First-principles data

formula & symmetry & theory & magnetic moment [Bohr magnetons per atom] \\
\hline
tetragonal CoSe & P4/nmm & DFT-PBE & 0.0 \\